Calculated properties

Within r2SCAN, BaOs₄Sb₁₂ (space group Im3̄, cubic) is found to have a lattice constant a of 9.404 Å. In experiments on it, a = 9.34 Å (filled skutterudite).
The band of the skeletal bend at Al bonded to six O (mixed with the Al-O stretch of OH bonded to two Al and Mo; Al-O stretch of O bonded to two Al and Mo; one mode per cell) at the reacting site after the step O-H* + O-MoF5* → (O)2MoF4* + HF (earlier: MoF6 binds at O-H and loses F as HF) on hydroxylated α-Al₂O₃(0001) surface with 15.3 bridging OH groups per nm² (lateral cell size 1.4 nm²) was studied in r2SCAN+rVV10 (remark: such values missed their lab check in r2SCAN+rVV10; the product may have lower forms; less sure, as it couples to atoms that were held), where its harmonic wavenumber equals 646 cm-1.
Within PBE0-D3(BJ)/SMD//B3LYP-D4 with 12 explicit outer waters, the aqueous equilibrium [VO2F(OH)]⁻ ⇌ [VO3F]²⁻ + H⁺ (remark: the same calculation in ωB97M-V/SMD missed its lab check; the method's mean absolute error on like measurements is 2.2 log units) is found to have a pKa at 25 °C of 6.1.
splitting of Al(CH₂CHCH₂)I₂* into AlI₂* + CH₂CHCH₂* on the mixed aluminum/iridium-terminated IrAl(110) surface was studied in RPBE//rev-vdW-DF2, where its activation barrier from the adsorbed reactant equals 0.65 eV and its energy of the transition state relative to the gas-phase reactant equals -1.29 eV.
Within r2SCAN-D4/SMD//B3LYP-D4 with no outer waters and a literature proton hydration energy, the dissociation of [Pb(NO₃)(H₂O)₄]⁺ into [Pb(NO₃)(OH)(H₂O)₂], H₂O and H⁺ in water (ligand, in any protonation state: nitrate) (remark: the same calculation in ωB97M-V/SMD missed its lab check; the method's mean absolute error on like measurements is 4.0 log units) is found to have a pKa at 25 °C of 5.2.
Within r2SCAN+rVV10, one HCl molecule in a-SiO₂ (in the ring of 9 Si and 9 O forming one cell's limiting constriction, whose centre lies 2.05 Å from the nearest atom of the undistorted network, shortest contact 1.70 Å for H···O) (remark: a learned potential made the glass) is found to have a length of the hop over the barrier of 5.9 Å, a largest net move of an atom of the glass in the hop over the barrier of 0.5 Å, a barrier of that single hop from its shallower side (at coarser settings) of 1.38 eV and a barrier of that single hop from its deeper side (at coarser settings) of 1.69 eV.
clean p(2×2) Si(100) with tilted (buckled) surface dimers and adsorbed CF₃COOH (coverage 0.85 per nm², reacted: split into C2O2F3 (on Si) and H (on Si), 1 O-H bond opened) was studied in ωB97M-V//r2SCAN+rVV10 (remark: the same calculation in r2SCAN+rVV10 missed its lab check; other products may be lower), where its reactive adsorption energy from the gas (negative if exothermic) equals -3.12 eV.
the reaction Rh(CH3C(O)CHC(CH2)O)(acac)* → Rh(acac)* + CH3C(O)CHC(CH2)O* on Rh(111) precovered with 2.5 I per nm² (1.57 nm² cell, acac: acetylacetonate) was studied in rev-vdW-DF2 (remark: this method missed its lab check on clean surfaces' barriers; DFT didn't follow the whole path; the clean surface's cell may differ in width; the clean surface's value is doubtful), where its energy of the transition state less that on the clean surface, both relative to the gas equals 0.38 eV.